r²SCAN+rVV10 predicts that C16H11N3PtS4 (P-1) has a 1s orbital population per H atom (occupied states) of 0.6, an occupied H 1s band center relative to the valence band maximum of -7.21 eV, a 3p orbital population per S atom (occupied states) of 4.0 and an occupied S 3p band center relative to the valence band maximum of -3.96 eV.
r2SCAN predicts that LaAgSi (P6_3mc, hexagonal) has a 3p orbital population per Si atom (occupied states) of 3.3 and a silicon 3p band centre (filled states only, Fermi level at zero) of -2.07 eV.
r²SCAN+rVV10 predicts that Cs2HgBe2I6 (P-1, triclinic) has a 5p orbital population per Cs atom (occupied states) of 6.0, an occupied Cs 5p band center relative to the valence band maximum of -7.69 eV, a 5d orbital population per Hg atom (occupied states) of 10, an occupied Hg 5d band center relative to the valence band maximum of -4.72 eV, a 5p orbital population per I atom (occupied states) of 5.3 and an occupied I 5p band center relative to the valence band maximum of -1.63 eV.
r²SCAN+rVV10 predicts that tantalum(IV) sulfide (TaS2) (R-3m, rhombohedral) has a 5d orbital population per Ta atom (occupied states) of 3.8, a 3p orbital population per S atom (occupied states) of 4.4 and a sulfur 3p band centre (filled states only, Fermi level at zero) of -4.12 eV.
r2SCAN gives Y3AuZn2 (P4/mmm) a 4d orbital population per Y atom (occupied states) of 2.4, an yttrium 4d band centre (filled states only, Fermi level at zero) of -2.00 eV, a 5d orbital population per Au atom (occupied states) of 9.6, a gold 5d band centre (filled states only, Fermi level at zero) of -5.13 eV, a 3d orbital population per Zn atom (occupied states) of 9.9 and a zinc 3d band centre (filled states only, Fermi level at zero) of -7.21 eV.
r2SCAN gives Y5IrAu2 (Pbam, orthorhombic) a 4d orbital population per Y atom (occupied states) of 2.1, an yttrium 4d band centre (filled states only, Fermi level at zero) of -2.03 eV, a 5d orbital population per Ir atom (occupied states) of 8.1, an iridium 5d band centre (filled states only, Fermi level at zero) of -2.95 eV, a 5d orbital population per Au atom (occupied states) of 9.5 and a gold 5d band centre (filled states only, Fermi level at zero) of -5.05 eV.
r2SCAN gives Ce2Sc2Si2C (I4/mmm, tetragonal) a 2p orbital population per C atom (occupied states) of 3.3 and a carbon 2p band centre (filled states only, Fermi level at zero) of -2.29 eV.
r2SCAN gives Sr2Pd3ZnAs4 (P-4m2, tetragonal) a 4d orbital population per Pd atom (occupied states) of 9.3, a palladium 4d band centre (filled states only, Fermi level at zero) of -3.43 eV, a 3d orbital population per Zn atom (occupied states) of 10, a zinc 3d band centre (filled states only, Fermi level at zero) of -7.79 eV, a 4s orbital population per As atom (occupied states) of 1.7 and an arsenic 4s band centre (filled states only, Fermi level at zero) of -11.29 eV.
r2SCAN gives Fe4Pd15Cu (P4/mmm, tetragonal) a 3d orbital population per Fe atom (occupied states) of 6.3, an iron 3d band centre (filled states only, Fermi level at zero) of -4.08 eV, a 4d orbital population per Pd atom (occupied states) of 9.3, a palladium 4d band centre (filled states only, Fermi level at zero) of -2.92 eV, a 3d orbital population per Cu atom (occupied states) of 9.8 and a copper 3d band centre (filled states only, Fermi level at zero) of -2.11 eV.
r2SCAN gives BaAg2SnGe (I4mm, tetragonal) a 5p orbital population per Sn atom (occupied states) of 3.3, a tin 5p band centre (filled states only, Fermi level at zero) of -2.29 eV, a 4s orbital population per Ge atom (occupied states) of 1.6, a germanium 4s band centre (filled states only, Fermi level at zero) of -8.32 eV, a 4p orbital population per Ge atom (occupied states) of 3.4 and a germanium 4p band centre (filled states only, Fermi level at zero) of -2.35 eV.
r2SCAN gives CaRu2Sn2B (P4/mmm) a 2p orbital population per B atom (occupied states) of 2.3 and a boron 2p band centre (filled states only, Fermi level at zero) of -4.23 eV.
r2SCAN gives In6Sn (R-3) a 5p orbital population per Sn atom (occupied states) of 2.4 and a tin 5p band centre (filled states only, Fermi level at zero) of -2.90 eV.
r2SCAN gives SrLaCuSi3 (Fmmm, orthorhombic) a 5d orbital population per La atom (occupied states) of 2.3, a lanthanum 5d band centre (filled states only, Fermi level at zero) of -2.14 eV, a 4f orbital population per La atom (occupied states) of 0.1, a lanthanum 4f band centre (filled states only, Fermi level at zero) of -2.04 eV, a 3d orbital population per Cu atom (occupied states) of 9.7 and a copper 3d band centre (filled states only, Fermi level at zero) of -3.54 eV.
r2SCAN gives pyrochlore Sn2Ta2O7 a 2p orbital population per O atom (occupied states) of 4.9 and an occupied O 2p band center relative to the valence band maximum of -4.66 eV.
r2SCAN gives K3GdGe3O8(OH)2 (Pnma, orthorhombic) a 1s orbital population per H atom (occupied states) of 0.3 and an occupied H 1s band center relative to the valence band maximum of -5.79 eV.
r2SCAN gives BaNi2SbAs (P4/nmm) a 5p orbital population per Sb atom (occupied states) of 4.1, an antimony 5p band centre (filled states only, Fermi level at zero) of -3.11 eV, a 4s orbital population per As atom (occupied states) of 1.8, an arsenic 4s band centre (filled states only, Fermi level at zero) of -11.13 eV, a 4p orbital population per As atom (occupied states) of 3.9 and an arsenic 4p band centre (filled states only, Fermi level at zero) of -3.40 eV.